Calculated properties

Nb5Mo4Co (P4/mmm) was studied in SevenNet-l3i5 (machine-learned potential), where its lowest optical-branch frequency at the BZ center (negative for an imaginary mode) equals 40.70 cm^-1. Within r2SCAN, YbLa2O4I (P4/mmm) (+3% biaxial strain in the (001) plane) (remark: 4f levels left out) is found to have a ΔE vs. the undeformed cell of 20.24 meV per atom and a mean in-plane stress (negative in compression) of 5.553 GPa. tetragonal Co4Si (I4/m) (spins antiparallel between neighbouring (001) planes) was studied in r2SCAN, where its density equals 8.674 g/cm3 and its mean nearest-neighbor separation equals 2.394 Å. triclinic C10H5ClO3 (P-1) was studied in r2SCAN+D3(BJ), where its electron band mass equals 6.61 m₀. Within PBEsol, rhombohedral Co3PtCu (R3m) (at 10 gigapascals) is found to have a theoretical band gap of 0.00 eV. As measured, unstrained Se (metallic, P3121) has a density of 4.79 g/cm³ (298 K). Within rev-vdW-DF2, Se (C2221) (-3% uniaxial strain along [010]) is found to have an a of 5.400 Å, a unit-cell parameter b of 8.657 Å, a c-axis length of 4.835 Å, a density of 4.641 g/cm3, a mean nearest-neighbor separation of 2.304 Å and a smallest first-neighbour distance of selenium of 2.304 Å. monoclinic Ag3HfF7 (Cm) (+1.2% [100] uniaxial strain) was studied in SevenNet-0 (machine-learned potential), where its ΔE vs. the undeformed cell equals 0.171 meV per atom and its σ_uniaxial (tensile > 0) equals 0.265 GPa. Experiment gives CuGaS2 (I-42d) a band gap of 2.38 eV (chalcopyrite, 298 K). chalcopyrite copper gallium sulfide was studied in B1WC, where its theoretical band gap equals 2.02 eV. trigonal CaPdPO6 (P312) was studied in TM, where its theoretical band gap equals 0.00 eV. cubic Rb2AgLaCl6 (Fm-3m) (-0.75% (110) biaxial strain) was studied in HSE06@PBE, where its theoretical min. direct gap equals 5.533 eV. Within SevenNet-0 (machine-learned potential), rhombohedral MgY2Ni9 (R3m) is found to have a bulk modulus B of 137 GPa. orthorhombic HfCoNiSi2 (Cccm) was studied in r2SCAN, where its largest Ni–ligand distance in the first coordination shell equals 2.246 Å. Within r2SCAN, orthorhombic Ga2BN3 (Imm2) (at 2.5 gigapascals) is found to have an electron band mass of 0.29 m₀. Within M06-SX, rhombohedral Pd3WSe5 (R3) is found to have a density of states within about 0.2 eV of the Fermi energy of 0.249 states/eV per atom. tetragonal AgAuZnGeTe4 (I-4) was studied in BEEF-vdW, where its density of states within about 0.2 eV of the Fermi energy equals 0.141 states/eV per atom. Within mTASK, Mg3WN4 (C2/m) (-0.5% biaxial strain in the (001) plane) is found to have a theoretical min. direct gap of 3.486 eV.